Calculated properties

Formula & Space group & Functional & Result & lab value \\
\hline
AcRuP & P6$_3$/mmc, hexagonal & r2SCAN+rVV10 & density 9.08 g/cm3; decomposition energy (negative if stable) 209 meV per atom; cohesive energy E$_c$ 5.65 eV per atom; DOS at the Fermi level 0.91 per eV per atom & - \\
PbHgF$_6$ & P312, trigonal & r²SCAN & density 6.75 g/cm3; decomposition energy (negative if stable) -9 meV per atom; cohesive energy E$_c$ 2.97 eV per atom & - \\
Ag$_5$Fe$_3$O$_8$ & R-3m, rhombohedral & r2SCAN+U & density 6.70 g/cm3; decomposition energy (negative if stable) 38 meV per atom & - \\
FeNiSi$_2$ & P2$_1$, monoclinic & r²SCAN & density 6.54 g/cm3; cohesive energy E$_c$ 5.04 eV per atom; DOS at the Fermi level 0.112 per eV per atom & - \\
Mg3Fe3Ti2O12 & P1 & r²SCAN & density 4.34 g/cm3; cohesive energy E$_c$ 5.60 eV per atom & - \\
K3Pt2RbTe4 & No. 59 & r2SCAN+rVV10 & density 5.66 g/cm3; decomposition energy (negative if stable) 1 meV per atom; cohesive energy E$_c$ 3.52 eV per atom & - \\
V2GeC & P63/mmc & r²SCAN & density 6.60 g/cm3; cohesive energy E$_c$ 5.75 eV per atom; DOS at the Fermi level 0.62 per eV per atom & density = 6.49 g/cm³ (theoretical density from lattice parameters) \\
spinel CdAl2O4 & Fd-3m & r²SCAN & density 5.21 g/cm3; cohesive energy E$_c$ 5.50 eV per atom & - \\
Pd$_9$In & Cmmm, orthorhombic & PBE & density 11.31 g/cm3; decomposition energy (negative if stable) 9 meV per atom; cohesive energy E$_c$ 3.75 eV per atom; DOS at the Fermi level 1.61 per eV per atom & - \\
Ta$_3$MoB$_2$ & Fmm2, orthorhombic & PBE & density 13.69 g/cm3; decomposition energy (negative if stable) 106 meV per atom; cohesive energy E$_c$ 7.69 eV per atom; DOS at the Fermi level 0.54 per eV per atom & - \\
CaMg$_2$TeO$_6$ & P-1, triclinic & r²SCAN & density 4.27 g/cm3; decomposition energy (negative if stable) 45 meV per atom; cohesive energy E$_c$ 4.88 eV per atom & - \\
CeAuGe & P6$_3$mc, hexagonal & r²SCAN & density 9.85 g/cm3; cohesive energy E$_c$ 4.67 eV per atom; DOS at the Fermi level 0.13 per eV per atom & - \\